Calculated properties

Q: What does r2SCAN+rVV10 give for Bi3Sb (space group Pmm2)?
A: The width of hyperbolic range is 0.20 eV and the mean interband ε2 from 800 to 2500 nm is 73.

Q: What does r2SCAN give for orthorhombic intermetallic BaMg$_5$Ga$_3$ (space group Cmcm, no. 63)?
A: The width of hyperbolic range is 0.00 eV and the mean interband ε2 from 800 to 2500 nm is 39.

Q: What does r2SCAN give for tetragonal intermetallic MgRh$_2$Al (space group P4/mmm, no. 123)?
A: The width of hyperbolic range is 0.00 eV and the mean interband ε2 from 800 to 2500 nm is 18.

Task: estimate the r2SCAN result for orthorhombic intermetallic MgZn$_2$Ga$_3$ (space group Cmmm, no. 65).
Answer: width of hyperbolic range 0.00 eV and mean interband ε2 from 800 to 2500 nm 64

Task: estimate the r2SCAN result for tetragonal AsS$_4$Sc$_4$ (space group I4/m, no. 87).
Answer: width of hyperbolic range 0.00 eV and mean interband ε2 from 800 to 2500 nm 3.6

Q: What does r2SCAN give for tetragonal intermetallic Y$_2$Ga$_9$Al (space group P4/mmm, no. 123)?
A: The width of hyperbolic range is 0.00 eV and the mean interband ε2 from 800 to 2500 nm is 84.

Task: estimate the r2SCAN+rVV10 result for La4Y3ScTe8 (space group R-3m).
Answer: width of hyperbolic range 0.00 eV and mean interband ε2 from 800 to 2500 nm 4.1

Task: estimate the r2SCAN result for tetragonal intermetallic BaAg$_8$Zn$_4$ (space group I4/mmm, no. 139).
Answer: width of hyperbolic range 0.00 eV and mean interband ε2 from 800 to 2500 nm 43

Q: What does r2SCAN give for tetragonal intermetallic Sr$_2$ZnGa (space group P4/mmm, no. 123)?
A: The width of hyperbolic range is 0.00 eV and the mean interband ε2 from 800 to 2500 nm is 31.

Task: estimate the r2SCAN result for Pt5SnSi (space group P4/mmm).
Answer: width of hyperbolic range 0.00 eV and mean interband ε2 from 800 to 2500 nm 35

Task: estimate the r2SCAN result for tetragonal intermetallic YScMg$_4$Zn$_2$ (space group P$\bar{4}$m2, no. 115).
Answer: width of hyperbolic range 0.00 eV and mean interband ε2 from 800 to 2500 nm 23

Task: estimate the r2SCAN result for orthorhombic intermetallic ScHfZn$_4$ (space group Pmmm, no. 47).
Answer: width of hyperbolic range 0.00 eV and mean interband ε2 from 800 to 2500 nm 24

Q: What does r2SCAN give for hexagonal intermetallic HfPd$_2$Zn$_3$ (space group P6/mmm, no. 191)?
A: The width of hyperbolic range is 0.00 eV and the mean interband ε2 from 800 to 2500 nm is 34.

Task: estimate the r2SCAN result for orthorhombic intermetallic V$_{13}$Rh$_3$ (space group Amm2, no. 38).
Answer: width of hyperbolic range 0.00 eV and mean interband ε2 from 800 to 2500 nm 68

Task: estimate the r2SCAN result for monoclinic intermetallic ScHfAg (space group C2/m, no. 12).
Answer: width of hyperbolic range 0.00 eV and mean interband ε2 from 800 to 2500 nm 38

Task: estimate the r2SCAN result for triclinic magnesium zirconium nitride MgZr$_6$N (space group P$\bar{1}$, no. 2).
Answer: width of hyperbolic range 0.00 eV and mean interband ε2 from 800 to 2500 nm 43

Q: What does r2SCAN give for Ca2NiSn8 (space group P4/mmm)?
A: The width of hyperbolic range is 0.00 eV and the mean interband ε2 from 800 to 2500 nm is 86.

Task: estimate the r2SCAN result for tetragonal intermetallic Sr$_2$Cu$_3$ZnAl$_4$ (space group P$\bar{4}$m2, no. 115).
Answer: width of hyperbolic range 0.00 eV and mean interband ε2 from 800 to 2500 nm 29

Task: estimate the r2SCAN result for tetragonal intermetallic Sc$_5$PtZn$_4$ (space group P4/mmm, no. 123).
Answer: width of hyperbolic range 0.00 eV and mean interband ε2 from 800 to 2500 nm 15

Q: What does r2SCAN give for orthorhombic Ir$_2$La$_2$Mg$_3$PtY (space group Amm2, no. 38)?
A: The width of hyperbolic range is 0.00 eV and the mean interband ε2 from 800 to 2500 nm is 45.

Q: What does r2SCAN give for hexagonal gadolinium ruthenium boride GdRu$_3$B$_2$ (space group P6/mmm, no. 191)?
A: The width of hyperbolic range is 0.00 eV and the mean interband ε2 from 800 to 2500 nm is 43.

Q: What does r2SCAN give for Y3IrAu2Zn3 (space group P-62m)?
A: The width of hyperbolic range is 0.00 eV and the mean interband ε2 from 800 to 2500 nm is 42.

Task: estimate the r2SCAN result for rhombohedral intermetallic Ba$_2$Mg$_6$ZnIn (space group R$\bar{3}$m, no. 166).
Answer: width of hyperbolic range 0.00 eV and mean interband ε2 from 800 to 2500 nm 41

Task: estimate the r2SCAN result for trigonal intermetallic LaAu$_2$ZnAl$_2$ (space group P$\bar{3}$m1, no. 164).
Answer: width of hyperbolic range 0.00 eV and mean interband ε2 from 800 to 2500 nm 29